We ran r2SCAN meta-GGA on ZnNiPd2 [Fm-3m, no. 225] and found that its unit cell dimension a is 5.982 Å. We ran r2SCAN meta-GGA on Fe2CrCSn [P4/mmm, no. 123] and found that its unit cell dimension a is 3.906 Å and its unit-cell parameter c is 4.061 Å. We ran r2SCAN meta-GGA on Se_P (site 2 of 2) in AuSr8P5 [I-4, no. 82] (1 out of 10) and found that its unit cell dimension a is 9.328 Å, its unit-cell parameter c is 9.332 Å, its mean distance between the dopant and its 8 nearest neighbours is 3.285 Å and its relative change in volume per atom is 0.470 %. When S_P (9-fold site) in NiCrP [P-62m, no. 189] (1 out of 9) is calculated with r2SCAN meta-GGA, the unit cell dimension a is 5.967 Å, the unit-cell parameter c is 3.498 Å, the mean distance between the dopant and its 9 nearest neighbours is 2.367 Å and the relative change in volume per atom is 0.363 %. When 1T-TiSe2 is calculated with r²SCAN+rVV10, the unit cell dimension a is 3.546 Å and the unit-cell parameter c is 6.095 Å. Measurements on TiSe2 (P-3m1) find a = 3.548, c = 5.988 Å (trigonal C6, 298 K). We ran GGA-PBEsol on NdTeCl [P4/nmm, no. 129] and found that its unit cell dimension a is 4.408 Å, its unit-cell parameter c is 8.046 Å, its ρ is 6.527 g cm⁻³, its mean nearest-neighbour (NN) spacing is 3.013 Å and its closest atom–atom distance is 2.914 Å. When Cu2MnZrS4 [Fmm2] is calculated with GGA-PBEsol, the unit cell dimension a is 7.629 Å, the length of lattice vector b is 7.645 Å and the unit-cell parameter c is 10.65 Å. We ran r²SCAN+rVV10 on Nb_Pt (site 5 of 5) in Pt5Se9Te [P1, no. 1] (1 out of 10) and found that its unit cell dimension a is 3.738 Å, its length of lattice vector b is 6.720 Å, its unit-cell parameter c is 13.89 Å, its mean distance between the dopant and its 6 nearest neighbours is 2.673 Å and its relative change in volume per atom is 3.830 %. We ran r2SCAN meta-GGA on Ge_Ta in trirutile-type Ta2MgO6 (1 out of 8) and found that its unit cell dimension a is 4.700 Å, its unit-cell parameter c is 9.149 Å, its mean distance between the dopant and its 6 nearest neighbours is 1.915 Å and its relative change in volume per atom is -1.464 %. When Pt_Ir in Ga4RhIr2Ba [R-3m, no. 166] (1 out of 8) is calculated with r2SCAN meta-GGA, the unit cell dimension a is 4.239 Å, the unit-cell parameter c is 28.92 Å, the mean distance between the dopant and its 10 nearest neighbours is 2.760 Å and the relative change in volume per atom is 0.282 %. When Al15Ti8Ge [C2, no. 5] is calculated with r2SCAN meta-GGA, the unit cell dimension a is 5.572 Å, the length of lattice vector b is 24.20 Å and the unit-cell parameter c is 5.572 Å. We ran r2SCAN meta-GGA on Zn5CdS4Te2 [P3m1, no. 156] and found that its unit cell dimension a is 4.040 Å and its unit-cell parameter c is 19.90 Å. We ran r2SCAN meta-GGA on Ga4P3Sb [I-42m] and found that its unit cell dimension a is 5.626 Å and its unit-cell parameter c is 11.20 Å. When NbTaZr2Te8 [P-3m1, no. 164] is calculated with r²SCAN+D3(BJ), the unit cell dimension a is 3.832 Å and the unit-cell parameter c is 27.09 Å. We ran r2SCAN meta-GGA on In2IrBa [R3m, no. 160] and found that its unit cell dimension a is 4.678 Å, its unit-cell parameter c is 18.07 Å, its ρ is 8.135 g cm⁻³, its mean nearest-neighbour (NN) spacing is 2.900 Å and its closest atom–atom distance is 2.727 Å. When SnGe9 [I-4m2, no. 119] is calculated with r2SCAN meta-GGA, the unit cell dimension a is 4.075 Å and the unit-cell parameter c is 28.91 Å.